First-principles data

## ordered Ta₀.₇₅Nb₀.₂₅NiPt in Pmm2, orthorhombic
optB88-vdW results
remark: doubtful: it includes the strain energy of another functional's geometry
energy of mixing ΔE_mix (reference states: NbNiPt and TaNiPt, both in space group Pmmn): 2.389 meV per atom